{"formula": "hydroxylated α-cristobalite SiO2(101) with 4.9 single silanols per nm²", "case": "reaction O-MoCl4* + H2 → O-MoHCl3* + HCl (co-reactant's ligand exchange; following O-H* + MoCl5 → O-MoCl4* + HCl; the grafted Mo is bonded to one O of the surface), 1.63 nm² supercell", "xc": "r²SCAN+rVV10", "d(H–Cl) at the TS (bond formed) [Å]": 1.58, "d(Mo–H) at the TS (bond formed) [Å]": 1.83, "transition-state interatomic distance of the H–H bond broken in the reaction [Å]": 0.95, "TS bond length of the Mo–Cl bond that is cleaved [Å]": 2.61, "minimum possible magnitude of the imaginary frequency at the saddle point [1/cm]": 277}
{"formula": "Si(100)-2×1:H, with a single H on every dimer atom", "case": "reaction Si-H* + SiH3Cl → Si-SiH3* + HCl, surface cell area 1.18 nm²", "xc": "r²SCAN+rVV10", "dTS(H–Cl) of the bond formed in the reaction [Å]": 2.03, "Si-Si separation at the saddle point (bond formed in the reaction) [Å]": 2.65, "dTS(Si–H) of the bond cleaved in the reaction [Å]": 1.69, "dTS(Si–Cl) of the bond cleaved in the reaction [Å]": 3.05, "lower bound on the saddle-point imaginary frequency [1/cm]": 308}